Simulation summary

Compound, Space group, System, Theory, Remark, Result
4H-SiC, -, "S_C–Mg_Si, 4H polytype, charge +1, spin 1/2, on the quasi-cubic site of C and the quasi-cubic site of Si, about C1 symmetry, nucleus: C with 3 Si at 1.85 to 1.87 Å and 1 Mg at 2.10 Å, with the most spin", r²SCAN on HSE06 geometries, -, spin-up minus spin-down electron count in the atom's Voronoi cell 0.405 electrons
ordered Hf0.5Zr0.5O2, Pc, "Al_Hf, spin state with total moment 2 μB for defect charge +1 and 1 μB for defect charge 0", HSE06 + one-dimensional multiphonon theory, "the same atoms are lower as another defect; the host also self-traps holes; from an extrapolated curve; such values missed their lab check badly, and real capture can be far faster", "hole capture cross section by direct multiphonon emission at 300 K for the defect in charge state 0 2.9e-16 cm²; hole capture cross section by direct multiphonon emission at 150 K for the defect in charge state 0 1.2e-16 cm²; hole capture cross section by direct multiphonon emission at 450 K for the defect in charge state 0 4.8e-16 cm²; direct multiphonon hole capture coefficient at 300 K for the defect in charge state 0 2.2e-09 cm³/s; thermal activation energy of σ_p near 300 K, hole capture by the defect in charge state 0 0.03 eV"